According to ωB97M-V//ωB97X-D3(BJ), gaseous SiF3(NHMe) (name: trifluoro(methylamino)silane) (remark: not checked against measurements) has a vertical ionization energy of 10.30 eV and an adiabatic ionization energy of 9.62 eV.
According to ωB97M-V//ωB97X-D3(BJ), gaseous Zr(OH) (name: hydroxozirconium) (remark: not checked against measurements) has a vertical ionization energy of 6.22 eV, an adiabatic ionization energy of 6.21 eV, a vertical electron affinity of 0.28 eV, an adiabatic electron affinity of 0.44 eV and an anion vertical detachment energy of 0.59 eV.
According to r2SCAN-D4//ωB97X-D3(BJ), gaseous BMe2(O2CH) (name: (formato)dimethylborane) (remark: not checked against measurements) has a vertical ionization energy of 10.69 eV and an adiabatic ionization energy of 9.58 eV.
According to r2SCAN-D4//ωB97X-D3(BJ), gaseous CoI3 (name: cobalt triiodide) (remark: not checked against measurements) has a vertical ionization energy of 8.87 eV, an adiabatic ionization energy (the cation is rearranged) of 9.20 eV and an adiabatic electron affinity of 3.70 eV.
At the B2GP-PLYP-D3(BJ)//ωB97X-D3(BJ) level, gaseous NbCl4(NHMe) (name: tetrachloro(methylamido)niobium) (remark: not checked against measurements) shows a vertical ionization energy of 10.03 eV, a vertical electron affinity of 2.30 eV, an adiabatic electron affinity of 2.68 eV and an anion vertical detachment energy of 2.89 eV.
According to B2GP-PLYP-D3(BJ)//ωB97X-D3(BJ), gaseous CrCl4 (name: chromium tetrachloride) (remark: not checked against measurements; spin-contaminated) has a vertical ionization energy of 10.36 eV, an adiabatic ionization energy of 9.62 eV and an anion vertical detachment energy of 4.40 eV.
According to B2GP-PLYP-D3(BJ)//ωB97X-D3(BJ), gaseous BMe2(NHtBu) (name: (tert-butylamino)dimethylborane) has a vertical ionization energy of 9.30 eV.
According to B2GP-PLYP-D3(BJ)//ωB97X-D3(BJ), gaseous BMeBr2 (name: dibromo(methyl)borane) has a vertical ionization energy of 10.41 eV and an adiabatic ionization energy of 10.06 eV.